Computed values

PET-OMat-S (machine-learned potential) gives MoCoNi2Si5 [Imm2] (-1% biaxial strain in the (100) plane) an average volume per atom of 13.5 Å³/atom.